DFT results

tantalum niobium selenide (Ta₂NbSe₄) (C2/m) | r2SCAN | per-atom electron population of the occupied Ta(5d) states: 4.0 | occupied Ta 5d band center relative to the Fermi level: -2.94 eV | per-atom electron population of the occupied Nb(4d) states: 4.2 | occupied Nb 4d band center relative to the Fermi level: -2.64 eV | per-atom electron population of the occupied Se(4p) states: 4.4 | occupied Se 4p band center relative to the Fermi level: -4.37 eV